Computed values

Within PBEsol, Ga4Si (I4/m, tetragonal) is found to have an enthalpy of formation of 0.13 eV/atom.